{"formula": "Pb₃SnS₄", "sg": "R-3m", "xc": "HISS", "calculated smallest direct gap [eV]": 0.651}